DFT results

With RPBE, we obtain for As replacing Si at the Σ11 (113)[1-10] STGB in fluorite-structure NiSi<sub>2</sub> (one solute per 0.72 nm² of boundary area) (remark: not checked against measurements) a solute segregation energy to the energetically preferred site from a substitutional site in bulk NiSi<sub>2</sub> (negative if bound) of -0.45 eV.
Calculations on Cl substituting for Ni at the metastable form of the coincidence interface of Si-terminated NiSi2(111) with N-terminated TiN(111) (solute on an Ni site, 1.8 Å from the interface, 0.88 nm²/solute, 7:12 matched surface cells, rotated 10.9°, TiN strained by -2.8%/-2.8%) with r²SCAN (remark: not checked against measurements; an idealized interface, with no sites tried inside the TiN; the clean interface may be only metastable; the solute relaxes over 1 Å off that site) yield a solute segregation energy, referenced to a substitutional site in bulk NiSi<sub>2</sub> (negative values favour segregation) of -3.55 eV.
With r²SCAN, we obtain for S substituting for Ni at the metastable form of the coincidence interface of Si-terminated NiSi2(111) with O-terminated α-quartz SiO2(0001) (solute on an Ni site, 1.0 Å from the interface, 0.88 nm²/solute, 7:4 matched surface cells, rotated 19.1°, SiO<sub>2</sub> strained by 2.4%/2.4%) (remark: not checked against measurements; an idealized interface, with no sites tried inside the SiO2; the partner has distorted; the clean interface may be only metastable; the solute relaxes over 1 Å off that site) a solute segregation energy, referenced to a substitutional site in bulk NiSi<sub>2</sub> (negative values favour segregation) of -3.41 eV.